Mn substituting for Co at the Σ5 (310)[001] symmetric tilt grain boundary in fluorite CoSi2, 1.12 solute atoms per nm² / r²SCAN (remark: not checked against measurements; a lower structure may exist) / minimum E_seg with respect to an equivalent bulk CoSi2 site (negative if bound): -1.51 eV